- BaCaO2 [Pnma], (010) surface, 5.5 Å film: HSEsol CBM depth below vacuum 0.91 eV
- tetragonal AtNTh [P4/nmm, #129], 2D form, 2 monolayers: optB86b-vdW CBM depth below vacuum 3.13 eV